Computed values

PBEsol run on Zn2PBr (space group R3m), neutral Br vacancy, 28-atom cell, from the pure elements finished: E_form = 2.63 eV
rVV10 run on hexagonal TaMoN₂ (tantalum molybdenum nitride) (space group P6̄) (remark: doubtful: it includes the strain energy of another functional's geometry) finished: formation enthalpy = -0.75 eV atom⁻¹
PBE+D3(BJ) run on monoclinic In₂SeS (space group Cm), 2D form, 1-layer-thick film (remark: doubtful) finished: EA = 3.76 eV
SevenNet-l3i5 (machine-learned potential) run on orthorhombic TiSi₃O₈ (space group Immm) finished: mean atomic volume = 8.6 Å3/atom
PBE0 run on monoclinic Mg₄ZrTiO₈ (magnesium zirconium titanium oxide) (space group C2/m), neutral oxygen self-interstitial (Oᵢ), 28 atoms per supercell finished: theoretical widest gap in the density of states around EF = 5.257 eV, theoretical energy gap between occupied and unoccupied states = 5.257 eV
PBEsol run on BiFeO3 (space group R3c), (11-20) surface, 8.2 Å film (remark: not the ground state) finished: surface energy σ = 0.85 J/m2
r2SCAN run on β-tin Si (space group I41/amd), (001) surface, 6.6 Å film (remark: doubtful: it includes the strain energy of another functional's geometry) finished: surface energy σ = 0.97 J/m2 [measured: Si (Fd-3m): surface energy = 1.23 J/m² ({111} implied)]
r2SCAN run on orthorhombic InGaB₆Sb₈ (space group Amm2) finished: density of states within about 0.4 eV of the Fermi energy = 0.061 states/eV per atom
PET-OMat-S (machine-learned potential) run on arsenic triselenide, neutral arsenic monovacancy (V_As) in a sheet, 30-atom supercell, As-rich conditions (remark: doubtful: it relaxed to a cell whose proportions differ from the given one's by over 8%) finished: E_form = 1.19 eV
HSE06@PBE run on rock-salt barium sulfide (001) surface (space group Fm3̄m), 9.6 Å thick film finished: theoretical minimum direct energy gap = 3.108 eV [measured: bulk BaS (NaCl structure, Fm-3m): smallest direct gap = 3.94 eV (2 K, at X)]
PBE run on cubic Lu₃ScS₄ (lutetium scandium sulfide) (space group Pm3̄m) finished: formation enthalpy = -1.84 eV atom⁻¹
PBEsol run on KNaSe (space group F-43m), (110) surface, 10.3 Å film finished: IP = 3.85 eV
PBE run on Ti2MoWSi8 (space group C222) finished: mean bond length at the Mo site for 10-fold coordination = 2.671 angstrom
PBEsol run on tetragonal Pt-Al compound PtAl₄ (110) surface (space group I4/m), 4.4 Å thick film finished: surface energy σ = 1.32 J/m2
PBE run on tetragonal Co-Cu compound CoCu₂ (100) surface (space group I4/mmm), 4.9 Å thick film finished: density of states within about 0.2 eV of the Fermi energy = 0.768 states/eV per atom, spin polarisation near the Fermi level = -53.86 %, maximum spin magnetic moment on a single atom = 1.828 Bohr magnetons
PBE run on monoclinic zinc tungstate (space group C2/c), 2D form, number of layers: 3 finished: EA = 4.41 eV
PBE run on orthorhombic Cd₃SSeTe (100) surface (space group Imm2), 4.4 Å thick film finished: theoretical minimum direct energy gap = 1.614 eV
r2SCAN run on ZrHfC2 (space group R-3m), (10-10) surface, 5.7 Å film finished: electron work function = 3.94 eV
PBEsol run on diamond-cubic germanium (111) surface, slab thickness 13.1 Å, H-passivated finished: EA = 4.03 eV
TPSS run on monoclinic magnesium metagermanate (space group C2/m) finished: effective mass of electrons = 0.34 m_0
SevenNet-0 (machine-learned potential) run on FeSi-type ruthenium monosilicide (001) surface (space group P2₁3), 9.4 Å thick film finished: surface energy σ = 1.18 J/m2
HSE06@PBE run on Sb₄SSe₂Te₃, neutral selenium monovacancy (V_Se) (3-fold site) in a sheet, 20 atoms per supercell (remark: doubtful) finished: EA = 3.91 eV
LDA run on Ti2CO2 (space group I-4m2), (100) surface, 6.5 Å film (remark: doubtful: it includes the strain energy of another functional's geometry) finished: surface energy σ = 0.18 J/m2
HSE06 run on Sn₂MgCdO₄ (tin magnesium cadmium oxide), 2D form finished: theoretical bandgap = 2.54 eV
HSE06@PBE run on monoclinic Ga₃Se₂S (space group Cm) finished: theoretical bandgap = 1.73 eV
PBEsol run on rhombohedral SnSi₅C₄Ge₂ (space group R3), arsenic dopant on a germanium site (As_Ge) (next to 3 Si and 1 Sn), 1 out of 4 finished: substitutional energy = -0.29 eV
PBE run on orthorhombic PbCaH₄ (lead calcium hydride) (space group Pmn2₁), (100) surface, 5.4 Å thick film finished: IP = 3.39 eV
r2SCAN run on monoclinic Pb₃Se₂Te (010) surface (space group C2/m), 20.2 Å thick film finished: IP = 4.82 eV
vdW-DF-cx run on tetragonal Co-Ni-Al compound CoNi₄Al₅ (space group P4/m) finished: density of states within about 0.2 eV of the Fermi energy = 0.510 states/eV per atom, maximum spin magnetic moment on a single atom = 0.000 Bohr magnetons
B3LYP run on Na2O (space group Fm-3m) finished: theoretical bandgap = 3.88 eV
BLYP run on rhombohedral Pt-Ni-Al compound Pt₃NiAl₄ (space group R3), neutral nickel monovacancy (V_Ni), 32 atoms per supercell (remark: doubtful) finished: density of states within about 0.4 eV of the Fermi energy = 0.214 states/eV per atom
r2SCAN run on hexagonal Sn₃Si₃N₈ (space group P6̄), neutral nitrogen monovacancy (V_N) (next to 1 Si), 28 atoms per supercell (remark: doubtful: the moment doesn't fit the electron count, so bands are partly filled on this k-mesh) finished: M_tot per cell = 0.628 Bohr magnetons, maximum spin magnetic moment on a single atom = 0.137 Bohr magnetons